PBEsol run on B2 MgSc [Pm-3m], started as Pmma finished: volume per atom = 23 Å³ per atom
PET-OMat-S (machine-learned potential) run on tetragonal Pt5InP [P4/mmm, tetragonal] finished: formation energy per atom = -0.4 eV per atom
r2SCAN run on orthorhombic PbWO5 [Pmm2, orthorhombic], under an applied pressure of 8 GPa finished: volume per atom = 14 Å³ per atom
PW91 run on monoclinic BaPdZnAs2 [C2/m, monoclinic] finished: computed bandgap energy = 0.0 eV
PBE+U run on trigonal TiO2 [P3_121, trigonal], uniaxially strained by -0.5% along [11-20] (remark: doubtful) finished: harmonic mean of the directional hole effective masses = 1.727 m_e [experimental value: unstrained TiO2 (anatase, I41/amd): hole mass = 0.8 m_e (298 K)]
PBEsol run on Al4P2AsSb [Pmm2] (remark: doubtful: it includes the strain energy of another functional's geometry) finished: formation energy per atom = -0.4 eV per atom
PET-OMat-S (machine-learned potential) run on cubic TiMoCo2 [Fm-3m, cubic] finished: compression modulus = 174 GPa
PET-OMat-S (machine-learned potential) run on monoclinic WCr7 [P2/m, monoclinic] finished: formation energy per atom = 0.1 eV per atom